DFT results

O vacancy with added NH near the interface of amorphous Al2O3 on amorphous InGaZn4O7, at a depth of 0.2 Å in amorphous Al2O3 from interface 1; TASK (remark: one site in one model; a metastable level in HSE06; the glass itself may hold the carrier; the passivant doesn't stay bonded at the defect; the same calculation in HSE06 missed its lab check); E_t − E_v (+1/0), a-InGaZn4O7 0.27 eV; E_t − E_v (-1/-2), a-InGaZn4O7 1.29 eV